Simulation summary

Task: estimate the PBE result for a neutral missing Mg atom (v_Mg) in ZnMgO2 in R-3m (32-atom cell) (remark: doubtful: the moment doesn't fit the electron count, so bands are partly filled on this k-mesh).
Answer: net spin moment of the cell 0.588 μB and largest spin moment on one atom 0.100 μB